Computed values

a-SiO2 with OH coverage of 4.1 nm⁻², surface O atom (bonded to Si, and to B of the adsorbate; 0.4 Å below the adsorbate-free surface's top heavy atom) beside the adsorbed product of the step O-H* + BCl3 → O-BCl2* + HCl, coverage 0.69 per nm²; r²SCAN ΔSCF on r²SCAN+rVV10 geometries (remark: its lab check passed, but had no case like this; one small patch, and a learned potential made the glass; the surface is metastable, as it has a lower form; the product may have lower forms); O 1s BE (vs. E_vac of the adsorbate-free surface, one-point calibration to experiment): 538.89 eV; O 1s binding energy shift relative to the substrate peak: 0.69 eV; O 1s BE shift from the substrate line (initial-state part only): 0.57 eV; O 1s core-level shift from the substrate line (final-state part only): 0.12 eV